First-principles data

formula, symmetry, case, method, remark, "ν_res, lowest resonant scattering frequency of phonons, sharp or broad, from phase shifts [THz]"
diamond cubic Si, Fd-3m, "I on Si's site, charge +2, 1 unpaired electron", PBEsol (partly with r2SCAN force constants) + T-matrix, "not checked against measurements; leaves out scattering by the defect's spin or reorientation; from a small supercell, whose images affect the defect strongly", 2.0
zinc blende gallium phosphide, -, "P vacancy, q = +1", HSE06 (partly with r2SCAN force constants) + T-matrix, "not checked against measurements; the defect's scattering is probably a little low; a charged defect's resonance can depend on the cell's size; a lower structure may have been missed; this charge state may not be the stable one; rough, as an atom is too loosely held to be harmonic", 1.2
4H-silicon carbide, -, "Cd-for-C substitution (CdC), 4H polytype, neutral defect on the hexagonal C site with 2 unpaired electrons", HSE06 (partly with r2SCAN force constants) + T-matrix, "not checked against measurements; leaves out scattering by the defect's spin or reorientation; from a small supercell, whose images affect the defect strongly", 2.8
cubic diamond (carbon), -, "Te on a lattice site (TeC), q = +2", r2SCAN + T-matrix, not checked against measurements, 6.7
wurtzite aluminum nitride, P6₃mc, "interstitial P atom (Pᵢ), q = +5", r2SCAN + T-matrix, not checked against measurements; the defect's scattering is probably a little low; a charged defect's resonance can depend on the cell's size; its structure depends on the supercell's size, 5.2
zinc blende indium phosphide, F4̄3m, "B-for-P substitution (BP), neutral defect with 2 unpaired electrons", HSE06 (partly with r2SCAN force constants) + T-matrix, "not checked against measurements; leaves out scattering by the defect's spin or reorientation; rough, as its electronic state depends on the k-points", 0.73
zinc blende GeSi, -, "La-for-Ge substitution (LaGe), ordered structure, charge state -1, off-center La resembling an interstitial–vacancy pair", PBEsol (partly with r2SCAN force constants) + T-matrix, "not checked against measurements; from a small supercell, whose images affect the defect strongly; the real, disordered material conducts heat much less well; rough, as an atom is too loosely held to be harmonic", 0.77
corundum (aluminum oxide), -, "Se-for-O substitution (SeO), neutral charge state", HSE06 (partly with r2SCAN force constants) + T-matrix, not checked against measurements, 4.0